Simulation summary

Q: What does LDA on r2SCAN+rVV10 geometries give for a T-phase (P4mm) PbZr0.5Ti0.5O3 (001) layer between two grounded Cr (001) contacts (16 cation planes thick, ending in (Zr,Ti)O2 below and PbO above, ordered alloy, bcc Cr strained to fit the film, abrupt single-domain model, polarized toward the top interface) (remark: the same calculation in HSE06 missed its lab check; sensitive to spin; a band edge may be pinned at the Fermi level)?
A: The electron injection barrier at the electrode from which the polarization points away is 0.32 eV, the EC − EF at the interface that the polarisation points towards is 0.20 eV, the depth of the valence-band maximum below the electrode Fermi level (P away from the interface) is 2.02 eV and the hole barrier height for polarization directed toward the interface is 2.14 eV.

Q: What does r2SCAN give for a neutral Ir vacancy in IrSi [Pnma] (remark: not checked against measurements)?
A: The defect formation energy with the Ir chemical potential set to bulk Ir is 1.83 eV.

Q: What does PBEsol give for the band of the Hf-O stretch of O bonded to C and Hf (mixed with the O-C stretch of CH3 bonded to O; 2 modes per cell) at the reacting site before the step O-Hf(OMe)3* + H2S → O-Hf(OMe)2(SH)* + MeOH (earlier: Hf(OMe)4 monomer binds at O-H and loses OMe as MeOH) on OH-terminated α-cristobalite SiO2(101) with 4.9 single Si-OH groups per nm² (A_cell = 1.6 nm²) (remark: not checked against measurements; less sure, as it couples to atoms that were held; rough, from few k-points)?
A: The IR intensity per cell summed over both in-plane directions is 84 km/mol.

Q: What does r2SCAN on r2SCAN+rVV10 geometries give for the reaction Zr-O + HBr → Zr-Br + H-O of one molecule with one Zr-O bond in non-crystalline ZrO2 (attack at the Zr of one ZrO7 unit, 2.05 Å bond taken as typical, leaving O shared by 3 Zr at 98° and 140° to this bond) (remark: the same calculation in r2SCAN+rVV10 missed its lab check on reaction energies; a learned potential made the glass; other bonds change too; the search is unsure in glasses with a metal; the molecule falls apart with no barrier; the attacked bond doesn't fully break; includes a lasting rearrangement of the glass)?
A: The ΔrE relative to the infinitely separated molecule and glass, negative if exoergic is 2.49 eV.

Q: What does PW6B95-D3(BJ)//ωB97X-D3(BJ) give for the gas-phase reaction TiCl4 + CH3CH2OH → Ti(CH3CH2O)Cl3 + HCl (remark: the same calculation in ωB97M-V missed its lab check on activation energies)?
A: The enthalpy barrier at 298 K with respect to the free reactants on the singlet potential energy surface is 15.6 kJ/mol.

Task: estimate the r2SCAN result for an O atom (bonded to 2 In, 1 Ga and 1 Zn; 3.42 Å from the defect) at an O vacancy (charge +2; the missing O was bonded to 2 In and 1 Zn; nearest metals Zn at 2.4 Å, Zn at 2.6 Å, In at 2.7 Å, In at 3.0 Å and In at 3.1 Å) in a-InGaZnO (In:Ga:Zn = 2:1:3) (remark: such values missed their lab check; a learned potential made the glass).
Answer: ¹⁷O QCC (C_Q) -3.01 MHz and electric field gradient asymmetry parameter 0.76

Task: estimate the HSE06 ΔSCF on r2SCAN+rVV10 geometries result for a surface F atom (bonded to Hf; 1.8 Å below the adsorbate-free surface's top heavy atom) beside intact adsorbed H2S on amorphous HfO2 bearing 6.7 fluorine atoms per square nanometer (surface coverage 0.84 nm⁻²) (remark: its lab check passed, but had no case like this; one small patch, and a learned potential made the glass; the surface is metastable, as it has a lower form).
Answer: BE(F 1s) relative to E_vac of the surface prior to adsorption (single-line experimental calibration) 690.35 eV

Task: estimate the r2SCAN result for Tb-doped antipolar orthorhombic Pbca ZrO2 with 18.8% Tb on the cation sites and 4.69% charge-compensating O vacancies on the O sites (zero stress, one Zr26Tb6O61 special quasirandom structure (SQS)) (remark: not checked against measurements; the polar phase is strongly distorted; a more distorted form of the stress-free polar phase is lower; the antipolar phase is strongly distorted; a more distorted form of the stress-free antipolar phase is lower).
Answer: energy referenced to the polar Pca21 structure -11.2 meV per formula unit

Task: estimate the harmonic transition-state theory on optB88-vdW//rev-vdW-DF2 result for the reaction Zr(C2H5)CpCl2* → Zr(C2H4)CpCl2* + H* on Al-terminated D023-ZrAl3(110) (remark: the same calculation in rev-vdW-DF2 missed its lab check on barriers; a bond is so stretched that an adsorbate may be little more than its pieces; the barrier may be too low, as DFT didn't follow the whole path; the barrier may be far too high, as the path may not begin at the reactant's lowest pose).
Answer: decadic logarithm of the forward rate coefficient in s⁻¹ at 200 °C 4.4, decadic logarithm of the forward rate coefficient in s⁻¹ at 300 °C 5.9 and decadic logarithm of the forward rate coefficient in s⁻¹ at 400 °C 7.0

Q: What does r2SCAN ΔSCF on HSE06 geometries give for a Si atom (bonded to 1 H at 1.48 Å and 3 C at 1.87 to 1.88 Å; bonded to the added H; 0.8 Å into the 4H-SiC from the interface at the Si face (0001) of 4H-SiC) at interstitial H (charge -1; 0.7 Å into the amorphous SiO2 from the interface at the Si face (0001) of 4H-SiC) in a stack of nitrided SiO2 on the polar faces of 4H-SiC (remark: atoms' shifts narrowly missed their lab check; one small model of the interface; the frozen core made Si's shifts 12% too large in test molecules)?
A: The XPS binding-energy shift of Si 2p from the same atom's defect-free value is -0.62 eV.

Task: estimate the rev-vdW-DF2 result for Si2H6 adsorbed on Si-terminated PtSi(011) (axes b < a < c) precovered with 4.4 PF3 per nm² (1.58 nm² cell) (remark: the layer rearranges into a lower form than its reference; the search may have missed a lower arrangement of the layer).
Answer: longest Si–H bond in the adsorbed species 1.50 Å and d_Si–Si of the adsorbed species 2.34 Å

Task: estimate the r2SCAN result for an In atom (with a share of the trapped electrons; neighbours O at 2.16, 2.25, 2.28 and 2.31 Å; nearest metal Zn at 3.08 Å; 3.91 Å from the defect) at interstitial H (charge -1; as a hydroxyl; nearest metals In at 2.6 Å, In at 2.7 Å, Ga at 2.7 Å, In at 2.8 Å and In at 3.0 Å) in a-InGaZnO (In:Ga:Zn = 2:1:2) (remark: not checked against measurements; a learned potential made the glass; it may ionize in a larger cell; metals trap two of the electrons, and in HSE06 such forms are almost never as stable as charge +1; includes a lasting rearrangement of the glass; without the cell's charged background, about 0.2 eV higher per unit of positive charge; with the core hole its sign may differ).
Answer: In 1s XPS binding energy shift (initial-state approximation) referenced to the mean of all In sites in the defect-free film 0.40 eV and initial-state In 1s core-level binding energy shift relative to the same atom in the defect-free structure -0.16 eV

Task: estimate the r2SCAN+rVV10 on r2SCAN geometries result for the recoil ejection of I from the surface of clean Cu(111) surface after addition of 6.1 I/nm² (outward normal impulse on an outermost iodine atom bound to the surface via 3 copper neighbors, 0.66 nm² simulation cell at 0 K) (remark: the same calculation in r2SCAN missed its lab check on differences between elements' cohesive energies).
Answer: energy required to fully detach neutral I without re-optimisation of any atomic positions 3.16 eV

Task: estimate the optB88-vdW//rev-vdW-DF2 result for adsorbed SiH4 → adsorbed SiH3 + adsorbed H on Ru(0001) bearing 3.1 Me-amd ligands per nm² (1.59 nm² cell, Me-amd: N,N'-dimethylacetamidinate) (remark: the same calculation in rev-vdW-DF2 missed its lab check on clean surfaces' barriers; an adsorbed state may be short-lived; it may split as it lands).
Answer: activation barrier relative to the adsorbed reactant 0.00 eV

Task: estimate the r2SCAN result for a single interstitial Ge atom in a-Cu50Ta50 (geometry-optimized from the largest cavities, site average) (remark: a learned potential made the glass).
Answer: q_Bader(Ge) at the lowest-barrier saddle point -0.49 e, Ge Bader volume in the transition state for the lowest-barrier migration hop 16.1 Å³, magnetic moment of Ge at the saddle point of the jump with the lowest migration barrier 0 Bohr magnetons and nearest-neighbor distance of Ge at the saddle point of the lowest-barrier hop 2.27 Å

Task: estimate the HSE06 on r2SCAN geometries result for a Ga atom (bonded to 4 O; 2.84 Å from the defect) at interstitial H (charge -1; as H on metal; nearest metals Ga at 1.6 Å, Zn at 1.8 Å, Ga at 2.8 Å, Ga at 2.9 Å and Ga at 3.0 Å) in amorphous In-Ga-Zn oxide (In:Ga:Zn = 1:4:1) (remark: such values missed their lab check; a learned potential made the glass; usually not the lowest form at this charge).
Answer: ⁷¹Ga quadrupole coupling C_Q (eQV_zz/h) -23.8 MHz

Task: estimate the optB86b-vdW result for a bilayer of GaSe-type Ga2SeTe (Se-Ga-Ga-Te from the bottom) on SnSe2 in AbC BaaB stacking (stacking written from the bottom layer up, anion sites capitalized, lattice mismatch fully accommodated by strain) (remark: not checked against measurements; rough, as the gap is nearly or fully closed).
Answer: electrostatic potential difference (vacuum above minus vacuum below) 497.8 mV, in-plane rigid-layer mode frequency 14.9 1/cm and rigid-layer compressional mode frequency 24.5 1/cm

Q: What does LDA on r2SCAN+rVV10 geometries give for an unsupported 6-cation-layer (001) slab cleaved from ferroelectric o-ZrO2 (Pca21) (polar axis ∥ c, per 1×2 cell (53 Å²): 2 adsorbed OH⁻ (+P face), 2 adsorbed H⁺ (−P face), 1 Ce_Zr (outermost cation layer, +P face)) (remark: not checked against measurements)?
A: The solution energy per cerium atom from fluorite CeO2, releasing monoclinic ZrO2 is -0.116 eV per Ce.

Task: estimate the PBEsol result for ferroelectric Pca21-phase Hf0.5Zr0.5O2 with uncompensated V_O (1.56% of O sites) ((001) thin film, in-plane biaxial strain 0%, one Hf16Zr16O63 quasirandom supercell, homogeneous ferroelectric switching with the path passing through the tetragonal polymorph) (remark: not checked against measurements).
Answer: reaction energy of polarization switching, E_final − E_initial, without dopant rearrangement -0.3 meV per formula unit and Psp (half the switching charge along c) 55.4 μC/cm2

Task: estimate the DLPNO-CCSD(T)/CBS//B3LYP-D4 plus ωB97M-V/SMD solvation result for HF2⁻-induced Si–Si cleavage of Si(SiH3)F2-SiH3 in water (cluster model for Si) (no additional explicit H2O molecules, 1 mol/L etchant, associative route) (remark: this method missed its lab check; with so few waters the barrier may be far off).
Answer: Gibbs free energy of activation ΔG‡ at 25 °C for the greatest climb from the reactants or any previously reached minimum 62.5 kJ/mol and log₁₀(k_TST/s⁻¹) per bond (25 °C, [etchant] = 1 M) 1.8

Task: estimate the r2SCAN with HSE06 band edges result for N on O's site in rhombohedral YOF [R-3m] (in the growth that favours it most, with chemical potentials relative to the elements of -1.03 eV for N and -4.68 eV for O) (remark: an unsure finite-size correction; not checked against measurements).
Answer: formation energy (charge +5, Fermi level at VBM) -5.19 eV and formation energy (charge +4, Fermi level at VBM) -5.02 eV

Q: What does HSE06 + a hydrogenic model with r2SCAN's band mass give for an Er-on-Ge substitution in triclinic Ge4Se3S [P-1] (ordered alloy, 2i site coordinated by 1 S and 2 Se, mean distance 2.53 Å) (remark: this method missed its lab check; 4f levels left out)?
A: The (+/0) thermodynamic transition level above the valence band edge is 1.45 eV and the (+/0) thermodynamic transition level below the conduction band edge is 0.01 eV.

Q: What does HSE06 ΔSCF on r2SCAN+rVV10 geometries give for a Ti atom (in C4H11O3Ti; bonded to 3 O, and to 2 O of the surface) of the adsorbed product of the step O-Ti(OEt)3* + H2O → O-Ti(OH)(OEt)2* + EtOH (earlier: Ti(OEt)4 monomer binds at O-H and loses OEt as EtOH) on hydroxylated anatase TiO2(001) at a terminal OH coverage of 4.7 nm⁻² (surface coverage 0.78 nm⁻²) (remark: its lab check passed, but had no case like this; the real surface's full reconstruction is left out; its calibration, in a metal, may not carry over; the product may have lower forms; less sure for a transition metal in a compound)?
A: The BE(Ti 2p3/2) relative to E_vac of the surface prior to adsorption (single-line experimental calibration) is 463.03 eV.

Task: estimate the HSE06 result for Mg on Al's site next to N on O's site in theta-Al2O3 [C2/m] (in its lowest form at each charge) (remark: the pair may not be bound; the supercell may bias an open shell's anisotropy; not checked against measurements).
Answer: ε(0/-1) − E_VBM at ΔV/V = -1.5% (hydrostatic) 1.922 eV, ε(0/-1) − E_VBM at ΔV/V = +1.5% (hydrostatic) 1.938 eV, CTL (0/-1) referenced to the valence band edge, +2% in-plane biaxial strain on (001) 2.192 eV, defect level E(0/-1) − Ev, uniaxially stressed along [100] to -1% strain 1.815 eV and defect level E(0/-1) − Ev, uniaxially stressed along [100] to +1% strain 2.041 eV